Sc2Co3Ir3B4 (Cmmm) | PET-OMat-S (machine-learned potential) (remark: doubtful: the cell and its end members may not have kept one structure) | mixing energy relative to ScIr3B2 and ScCo3B2 in the P6/mmm structure 11.26 meV atom⁻¹